Calculated properties

Compound, System, Functional, Remark, "log10 k (s⁻¹) for barrier crossing from the adsorbed state, 800 °C", "log10 k (s⁻¹) for barrier crossing from the adsorbed state, 1000 °C"
"H-passivated Si0.5Ge0.5(001)-2×1, except at the reaction site, pseudomorphic to Si with −2.0% in-plane strain", "reaction Si2H6(g) → SiH3* + SiH3* (dissociative adsorption; SiH3 goes to the Si atom and SiH3 to the Ge atom) at the two atoms of one dimer (bare Si and bare Ge), 2.36 nm² supercell", transition-state theory on HSE06-D3(BJ)//r2SCAN+rVV10 with a ωB97M-V cluster correction, r2SCAN+rVV10 missed its lab check on barriers; one random arrangement of the alloy, 7.8, 8.6